DFT results

W$_{2}$S$_{3}$Te (C2/m), 2D sheet, 3L by r²SCAN+D3(BJ) -> cleaving energy 0.49 J/m^2
K3Au3As2 (R-3m) by PET-OMat-S (machine-learned potential) -> B$_{0}$ 19 GPa
Sc$_{4}$Pd$_{5}$Ag(110) (P4/mmm), film thickness 9.3 Å by PET-OMat-S (machine-learned potential) -> E$_{surf}$ 1.08 J/m^2
tribarium tungstate(010) (C2/m), film thickness 12.1 Å by HSE -> mean NN distance 2.125 Å, geometric slab thickness excluding atomic radii 11.41 Å, minimum nearest-neighbour distance 1.793 Å
Sr$_{2}$Ti$_{2}$AsSbOF$_{2}$ (I4mm), Cl incorporated on the O sublattice, substitution level 1/4 by HSEsol -> D(E) averaged from about 0.4 eV below to about 0.4 eV above E$_{F}$ 0.209 states/eV per atom
Ni$_{2}$AuIn(10$\bar{1}$0) (P6mm), film thickness 10.2 Å by HSEsol -> work function 4.43 eV
Nb$_{3}$W$_{6}$Ta$_{2}$Mo (Immm) by GGA-PBEsol -> formation energy -0.08 eV per atom
BaAuAgGe2 (I-4m2), neutral Ge vacancy, 25-atom cell, from the pure elements by r²SCAN -> ΔE$_{f}$ 0.97 eV
In$_{2}$Ga$_{2}$S$_{3}$Se$_{3}$ (Cm), neutral In vacancy (5-fold site), 30-site supercell, all Δμ = 0 relative to the elemental phases by LDA (remark: doubtful: it includes the strain energy of another functional's geometry) -> ΔE$_{f}$ 2.39 eV
In$_{4}$GaP$_{3}$Sb$_{2}$ (F222), Bi incorporated on the Sb sublattice, substitution level 1/6 by GGA-PBEsol -> ΔE$_{sub}$ 0.42 eV
V$_{4}$Pd(100) (Fmmm), film thickness 6.1 Å by WC -> work function 3.55 eV
RhPt$_{2}$ (I4/mmm), neutral Rh vacancy, 27-atom supercell by HSE -> D(E) averaged from about 0.4 eV below to about 0.4 eV above E$_{F}$ 0.984 states/eV per atom
Mn8Si (I4/mmm), (110) surface, 5.2 Å film by GGA-PBEsol (remark: doubtful) -> E$_{surf}$ 3.58 J/m^2
FeNi$_{5}$(010) (Cmmm), film thickness 15.6 Å by HSE -> net spin moment 1.24 μB per atom
MnNiCu$_{2}$(100) (I4/mmm), film thickness 3.5 Å by LDA (remark: doubtful: it includes the strain energy of another functional's geometry) -> E$_{surf}$ 2.30 J/m^2
PdNiSn, slab model of the (010) surface, ≈9-Å-thick layer with the outermost Pd substituted by Cu, indices in the ordered crystal's lattice basis by HSE -> work function 4.37 eV